{"compound": "the gas-phase reaction Ru(chd)(CO)2 + Si(OOH)(OSiH3)3 → RuH(OOSi(OSiH3)3)(chd)(CO)2", "system": "second reactant: a molecular model of a hydroperoxide; surface modeled: silica; chd: 1,3-cyclohexadiene", "method": "PW6B95-D3(BJ)//ωB97X-D3(BJ)", "remark": "not checked against measurements; a species has a lower, rearranged form", "enthalpy of reaction at 298 K [kJ mol⁻¹]": -36.9}
{"compound": "He–S pair (neutral atoms, isolated)", "system": "lowest electronic state found, positive if the S end is positive", "method": "scalar-relativistic r2SCAN", "dipole moment at a separation of 1.2 Å [D]": -1.37, "dipole moment at a separation of 1.3 Å [D]": -1.30, "dipole moment at a separation of 1.4 Å [D]": -1.20, "dipole moment at a separation of 1.5 Å [D]": -1.09, "dipole moment at a separation of 1.6 Å [D]": -0.96, "dipole moment at a separation of 1.8 Å [D]": -0.76}
{"compound": "gas-phase fragmentation [Mo(CO)₃(NH₃)]⁺ → [Mo(CO)₃]⁺ + NH₃", "method": "ωB97M-V//ωB97X-D3(BJ)", "remark": "not checked against measurements; far from the other functionals", "dissociation energy (T = 0 K) [eV]": 2.05}
{"compound": "amorphous phase of Nb₂O₅", "system": "one Ne atom, at one cell's lowest site, centred 2.61 Å from the nearest atom of the undisturbed glass, closest contact Ne to O 2.67 Å", "method": "rev-vdW-DF2 on r2SCAN+rVV10 geometries", "remark": "not checked against measurements; a learned potential made the glass", "incorporation energy E_inc (free-gas reference, negative means bound) [eV]": 0.02}
{"compound": "clean GaN(10-10)", "system": "reaction NH3(g) → NH2* + H* (dissociative adsorption; NH2 goes to the Al atom and H to the N atom) at two bonded surface atoms (bare Al and bare N), 1.32 nm² cell", "method": "rev-vdW-DF2//r2SCAN+rVV10", "remark": "not checked against measurements; a state may be no true minimum", "product energy referenced to the separated reactants [eV]": -2.13}
{"compound": "monoclinic HfO2", "space_group": "P21/c", "system": "Rh on Hf's site, charge -1", "method": "r2SCAN", "remark": "such values missed their lab check, which had only other elements; the frozen core may make Hf's shifts 10 to 20% too large", "initial-state Hf 4f core-level shift ΔEB with respect to the perfect crystal for the atom at 3.1 Å from the defect centre [eV]": -0.18, "Hf 4f binding-energy shift from the defect-free crystal in the initial-state approximation (average of 2 atoms 3.3 Å from the defect center) [eV]": -0.16, "initial-state Hf 4f core-level shift ΔEB with respect to the perfect crystal for the atom at 3.4 Å from the defect centre [eV]": -0.22, "initial-state Hf 4f BE shift vs. pristine bulk (one atom at 3.6 Å from the defect center, lower-valued of 2 distinct environments there) [eV]": -0.39, "Hf 4f BE(defective) − BE(pristine), initial state only, single atom, higher-valued of 2 kinds of site at 3.6 Å from the defect centre [eV]": -0.31, "initial-state Hf 4f core-level shift ΔEB with respect to the perfect crystal for the atom at 3.8 Å from the defect centre [eV]": -0.39}
{"compound": "gas-phase reaction MoCp2H2 → MoCpH2 + Cp", "method": "ωB97M(2)//PBE0-D3(BJ)", "remark": "not checked against measurements; far from the other functionals; a ground state's spin is unsure", "ΔH_diss(298 K) of the bond [kJ mol⁻¹]": 544.6}
{"compound": "interstitial H in a stack of amorphous HfO2 and amorphous SiO2 between TiN(001) electrodes with 1.7 more O per nm²", "system": "3.2 Å inside the electrode from interface 1 (with the amorphous HfO2), 8.6×10¹³ per cm²", "method": "LAK", "remark": "one site in one model; only its sign was checked against measurements", "electron barrier shift (positive for an increase in effective work function) [eV]": -0.02}
{"compound": "Ge-doped m-Hf₀.₂₅Zr₀.₇₅O₂ (P21/c), 6.25 cat% Ge", "system": "stress-free, one quasi-random Zr23Hf7Ge2O64 cell", "method": "r2SCAN+rVV10", "remark": "not checked against measurements", "K_VRH [GPa]": 213, "shear modulus (Voigt–Reuss–Hill average) [GPa]": 88}
{"compound": "fcc Rh(100) under a thin melt-quenched SiO2 layer deposited with about 4 extra O atoms per nm²", "system": "layer of 43 atoms per nm², mean of 2 samples, 116 Å² surface cell", "method": "LAK + Boltzmann transport", "remark": "the same calculation in r2SCAN missed its lab check; a learned potential made the layer", "complement of the specularity parameter, 1 - p (0 for specular scattering)": 0.955, "surface-scattering contribution to the resistivity–thickness product per surface, thick-film limit [μΩ cm nm]": 6.30}
{"compound": "the aqueous cleavage of the Si-O bond of SiF3-OGe(OH)3 (a cluster model of SiGe's oxide) by H3PO4", "system": "3 further explicit waters, etchant at 1 mol/L, associative path", "method": "ωB97M-V/C-PCM//B3LYP-D4", "remark": "this method missed its lab check", "overall free-energy barrier ΔG‡ (25 °C, largest climb from the reactants or any earlier minimum) [kJ mol⁻¹]": 42.5, "base-10 logarithm of the per-bond Eyring rate in s⁻¹ at 25 °C and an etchant concentration of 1 mol L⁻¹": 5.4}
{"compound": "Gd,Si-codoped polar orthorhombic (Pca2_1) Hf₀.₅Zr₀.₅O₂ with Gd on 6.25% and Si on 3.12% of the cation sites and compensating vacancies on 1.56% of the O sites", "system": "stress-free, one quasi-random Zr15Hf14Gd2SiO63 cell, uniform polarization reversal with oxygen crossing the cation planes, through Pbcm", "method": "r2SCAN+rVV10", "remark": "4f levels left out", "transition-state volume per cation [Å³]": 33.07, "calculated bandgap (at the transition state) [eV]": 4.0}
{"compound": "reaction Mo(N(CH3)2)3(NH2)* → Mo(N(CH3)2)3* + NH2* on Mo/N-terminated β-Mo2N(001)", "method": "optB88-vdW//rev-vdW-DF2", "remark": "this method puts whole depositions too far uphill", "reaction energy with each species adsorbed separately [eV]": -0.38}
{"compound": "BaMgSi", "space_group": "P4/nmm", "system": "r2SCAN structure", "method": "HSE06", "remark": "its Fermi surface is small, so slight doping could change this greatly", "(ρ₀λ)_a, constant mean free path [×10⁻¹⁶ Ω m²]": 146, "(ρ₀λ)_c, constant mean free path [×10⁻¹⁶ Ω m²]": 345, "resistivity times electron mean free path (same λ for all states, from the directional mean of the conductivity) [×10⁻¹⁶ Ω m²]": 181}
{"compound": "second transition state in the aqueous cleavage of the Si-O bond of Si(CH=CH2)(OH)2-OSiH3 (a cluster model of a low-k film or a silane's monolayer) by F⁻", "system": "3 further explicit waters, etchant at 1 mol/L, associative path; at this point: Si-O breaks", "method": "B3LYP-D4/C-PCM", "d(Si–O) for the bond to the leaving group [Å]": 2.333, "absolute value of the imaginary frequency [cm⁻¹]": 160}
{"compound": "amorphous oxide with a metal composition of In:Ga:Zn = 3:1:1", "system": "In atom (bonded to 5 O at 2.07 to 2.22 Å), defect-free, quenched sample 3", "method": "HSE06 on r2SCAN geometries", "remark": "such values missed their lab check, which had only other elements; a learned potential made the glass", "nuclear quadrupole interaction constant C_Q(¹¹⁵In) [MHz]": -171}
{"compound": "the aqueous equilibrium [PtCl4(H2O)2] + Cl⁻ ⇌ [PtCl5(H2O)]⁻ + H2O", "method": "ωB97M-V/C-PCM//B3LYP-D4 with no outer waters", "remark": "the same calculation in ωB97M-V/SMD missed its lab check", "log10 of the association constant at 25 °C": 11.7}
{"compound": "niobium (Nb)", "space_group": "Im3̄m", "system": "self-supporting film (orientation (110), thickness 1.17 nm), 5 atomic layers, 300 K, current along [001]", "method": "PBEsol on rescaled r2SCAN geometries", "remark": "not checked against measurements", "width-normalized ballistic conductance at ΔEF = -0.2 eV [G₀/nm]": 28.1, "width-normalized ballistic conductance at ΔEF = -0.1 eV [G₀/nm]": 26.7, "width-normalized ballistic conductance at ΔEF = +0.1 eV [G₀/nm]": 24.5, "width-normalized ballistic conductance at ΔEF = +0.2 eV [G₀/nm]": 23.1}
{"compound": "InAl₇N₈", "space_group": "Cm", "system": "Sn_Al center, an ordered alloy, on the 2a site with 4 N neighbours at a mean 1.91 Å", "method": "DD-RSH-CAM", "remark": "a lower state may be missing; this method missed its lab check", "(-1/+1) level relative to the valence band maximum [eV]": 4.60, "(-1/+1) level's depth below the conduction band minimum [eV]": 0.62}
{"compound": "the gas-phase dissociative electron attachment e⁻ + FeO2 → FeO + O⁻", "method": "PBE0-D3(BJ)//ωB97X-D3(BJ)", "remark": "not checked against measurements; a ground state's spin is unsure", "thermochemical threshold Eth(0 K) [eV]": 2.39}
{"compound": "gas-phase reaction BHF2 → BF2 + H", "method": "a collision-limit estimate on CCSD(T)//PBE0-D3(BJ)", "remark": "not checked against measurements", "common logarithm of an upper bound on the high-pressure-limit rate constant in s⁻¹ at 200 °C": -33.5, "common logarithm of an upper bound on the high-pressure-limit rate constant in s⁻¹ at 300 °C": -24.7, "common logarithm of an upper bound on the high-pressure-limit rate constant in s⁻¹ at 400 °C": -18.5}
{"compound": "interstitial O₂ molecule in a-InZnO with In:Zn = 5:1", "system": "at a site beside a void where it rests at charge 0 as a triplet O2 molecule, with O bonded to In at 2.37 Å, In at 2.44 Å, and O bonded to no metal", "method": "DD-PBE0", "remark": "a learned potential made the glass; not checked against measurements, and a related check on crystals missed; one site in one model; includes a lasting rearrangement of the glass", "(-1/0) level's depth below the conduction band minimum [eV]": 0.63, "(-2/-1) level's depth below the conduction band minimum [eV]": 0.01}
{"compound": "4H-SiC(0001̄) with bilayer-height steps and H termination away from the reaction site", "system": "reaction PH3(g) → PH2* + H* (dissociative adsorption) at two neighbouring atoms of a step's edge (bare Si and bare Si), 2.62 nm² cell", "method": "rev-vdW-DF2//r2SCAN+rVV10", "remark": "r2SCAN+rVV10 missed its lab check on barriers; a barrierless path may exist; a spin crossing wasn't calculated", "activation barrier relative to the adsorbed state [eV]": 0.22, "ΔE‡_rev [eV]": 2.52}
{"compound": "the reaction C2H5* + O* → CH3CH* + OH* on Mo(321)", "method": "harmonic transition-state theory on rev-vdW-DF2", "remark": "this method missed its lab check on barriers", "log10 of the forward rate constant in s⁻¹ at 200 °C, per site at unit coverages": 0.3, "log10 of the forward rate constant in s⁻¹ at 300 °C, per site at unit coverages": 2.4, "log10 of the forward rate constant in s⁻¹ at 400 °C, per site at unit coverages": 3.9, "log10 of the backward rate constant in site⁻¹ s⁻¹ at 300 °C and unit coverages": 8.3}
{"compound": "SiH₃N(C(CH₃)(NCH(CH₃)₂))(CH(CH₃)₂) adsorbed on the mixed Co/Si termination of CoSi(100)", "method": "rev-vdW-DF2", "remark": "this method missed its lab check; some starts fell apart, so it may be short-lived", "adsorption energy E_ads (negative = bound) [eV]": -2.53, "formation energy relative to CH₄(g), NH₃(g), SiH₄(g) and H₂(g) [eV]": 3.94}
{"compound": "Al2La", "space_group": "Fd-3m", "system": "interstitial Al", "method": "r2SCAN", "remark": "this method missed its lab check on diffusion in compounds", "migration energy [eV]": 0.14, "Q (formation plus migration), stoichiometric crystal at 300 °C [eV]": 3.00}
{"compound": "W in place of one Si atom 0.6 Å below the Si-terminated hexagonal MoSi2(10-11) surface", "method": "rev-vdW-DF2", "height of the tungsten atom over the uppermost atoms of the pristine surface [Å]": -0.36, "off-center displacement of W [Å]": 0.23, "distance from the tungsten atom to its nearest silicon neighbor [Å]": 2.58, "distance from the tungsten atom to its nearest molybdenum neighbor [Å]": 2.63, "AIM atomic charge q_W [e]": 0.21, "max. host atom displacement [Å]": 0.12}
{"compound": "pristine (100) surface of TiN", "system": "reaction [C2H6N]* + Ru(chd)(CO)3 → [C2H6N]Ru(chd)(CO)2* + CO (Ru(chd)(CO)3 = tricarbonyl(1,3-cyclohexadiene)ruthenium) at a full inhibitor layer of bis(dimethylamino)dimethylsilane (bound by SiMe2(NMe2)2 → SiC4H12N* + C2H6N*; 1.1 per nm²), less one molecule per cell,, 1.78 nm² cell", "method": "r2SCAN+rVV10", "remark": "not checked against measurements", "energy of the adsorbed products relative to the separated reactants [eV]": 0.55, "reaction energy from the separated reactants to the separated products [eV]": 0.81}
{"compound": "Si(100)-(2×1):H with one H bonded to each Si of every dimer", "system": "band of the C-H stretch of CH2 bonded to two C (mixed with the antisymmetric C-H stretch of CH2 bonded to C and Si; one mode per cell) at the reacting site after the step Si-H* + Si(nPr)Cl3 → Si-Si(nPr)Cl2* + HCl, 1.2 nm² cell", "method": "PBEsol", "remark": "the product may have lower forms", "vibrational frequency in the harmonic approximation [cm⁻¹]": 2962}
{"compound": "amorphous gallium zinc oxide with an atomic Ga:Zn ratio of 5:1", "system": "Ga atom (bonded to 6 O; to 4 O without the defect; 2.39 Å from the defect) at interstitial H (charge +1; as a hydroxyl; nearest metals Ga at 2.3 Å, Ga at 2.4 Å, Ga at 2.5 Å, Ga at 2.5 Å and Ga at 3.1 Å)", "method": "LAK on r2SCAN geometries", "remark": "such values missed their lab check; a learned potential made the glass", "⁷¹Ga NMR quadrupolar coupling parameter C_Q [MHz]": 18.0}
{"compound": "gas-phase reaction Ge(OEt)4 + HF → GeF(OEt)3 + EtOH", "method": "ωB97M(2)//PBE0-D3(BJ)", "remark": "not checked against measurements; the barrier from the reactants' complex may be much higher", "single-step enthalpy of the transition state relative to separated reactants at 298 K [kJ mol⁻¹]": 25.4}
{"compound": "cobalt aluminide (CoAl)", "space_group": "Pm3̄m", "system": "bound F–vacancy pair, with the vacancy on the Co site,", "method": "r2SCAN", "remark": "not checked against measurements; run without spin, though r2SCAN would give the crystal moments", "common logarithm of the vacancy content per matrix atom that puts half of the F in F–vacancy complexes at 100 °C": -39.1, "common logarithm of the vacancy content per matrix atom that puts half of the F in F–vacancy complexes at 400 °C": -22.1, "common logarithm of the vacancy content per matrix atom that puts half of the F in F–vacancy complexes at 800 °C": -14.3}